Crystal; Space group; Case; Method; Remark; Result; lab value
Sc3NbFe6Al2; P3m1; -; r²SCAN; -; bulk elastic modulus 117 GPa; -
ErFe4B; P6/mmm; -; r²SCAN; -; "mass density 8.64 g cm⁻³; E_hull (compound itself excluded from the hull) 6 meV/atom; electronic DOS g(EF) 0.38 per eV per atom"; -
IrIn₂O₅; Cc; -; r²SCAN; -; mean atomic volume 12.2 A^3/atom; -
Ge₃Se₇; R3̄m; -; r2SCAN+rVV10; -; calculated energy gap 0.00 eV; Ge3Se7 (amorphous): optical gap = 1.76 eV
Ti9In3O2; C2/m; -; r²SCAN; -; "maximum local magnetic moment 0.71 μ_B; μ0M 0.00 T; absolute DOS spin polarization at EF 0.00 %"; -
ZnCr₃B; P4̄m2; -; r²SCAN; -; mean atomic volume 11.3 A^3/atom; -
Ga₄O₅; R3̄m; -; r²SCAN; -; calculated energy gap 1.91 eV; -
Co₄MnDy; P6₃mc; -; r²SCAN; -; "mass density 9.04 g cm⁻³; E_hull (compound itself excluded from the hull) 6 meV/atom; electronic DOS g(EF) 0.69 per eV per atom"; -
BaSrLaMnSiHF4; R3m; -; HSE06; -; calculated energy gap 1.19 eV; -
Ta₃InN₆; Ibca; -; r²SCAN; -; total magnetic moment per atom 0.00 Bohr magnetons per atom; -
CoGaAl; Cmcm; -; r²SCAN; -; "maximum local magnetic moment 0.46 μ_B; μ0M 0.00 T; absolute DOS spin polarization at EF 0.00 %"; -
double perovskite MoMgBa₂O₆; -; -; r²SCAN; -; bulk elastic modulus 134 GPa; -
Ni₄Sr₈O₁₅; C2/m; (100) slab; r²SCAN; -; vacuum work function 3.44 eV; -
Bi₃Ag; P3̄m1; -; r2SCAN+rVV10; -; total magnetic moment per atom 0.00 Bohr magnetons per atom; -
Mg2VSe4F; P21/m; -; r2SCAN+rVV10; -; mean atomic volume 20.4 A^3/atom; -
Bi; R3̄c; -; PBEsol; -; bulk elastic modulus 48 GPa; Bi (R-3m): bulk modulus = 31.5 GPa (298 K, isothermal)
Sc₂BiO₅; Immm; -; r2SCAN+rVV10; the magnetic order is undecided; total magnetic moment per atom 0.00 Bohr magnetons per atom; -
NbMn₂O₆; P4₂nm; -; r2SCAN+U; -; total magnetic moment per atom 0.78 Bohr magnetons per atom; -
TiKF₄; Pnma; -; r2SCAN+U; -; formation energy -3.55 eV per atom; -
VSn₂O₅; Cc; -; r2SCAN+U+rVV10; -; formation energy -1.95 eV per atom; -
Pd₃HgTe₄; C2/m; -; r2SCAN+rVV10; -; formation energy -0.26 eV per atom; -
Mn₃BaS₄; Pma2; -; r²SCAN; -; "maximum local magnetic moment 4.01 μ_B; μ0M 0.00 T"; -
TiGaN; R3̄m; -; r²SCAN; -; total magnetic moment per atom 0.00 Bohr magnetons per atom; -
Ni₂KO₄; P2₁/m; -; r2SCAN+U; -; "shear modulus 33 GPa; Young's modulus 88 GPa"; -